compound & symmetry & functional & result \\
\hline
CsBeUSe3 & Cmcm & r2SCAN+rVV10 & minimum Be–Se interatomic distance 2.22 Å; minimum U–Se interatomic distance 2.89 Å; minimum Cs–Se interatomic distance 3.60 Å \\
Pb2PdF6 & Cmce & HSE06 & calculated energy gap 3.57 eV \\
Fe$_{10}$O$_9$F$_{11}$ & Pm & r2SCAN+U & separation of the two highest valence bands in the VBM spin channel 1.19 eV; separation of the valence-band edges of the two spin channels 0.88 eV \\
MnVSb$_2$O$_8$ & Cmmm & r2SCAN+U & Bader volume averaged over Mn sites 7.8 Å^3; Bader volume averaged over V sites 8.0 Å^3; Bader volume averaged over Sb sites 9.0 Å^3; Bader volume averaged over O sites 12.5 Å^3 \\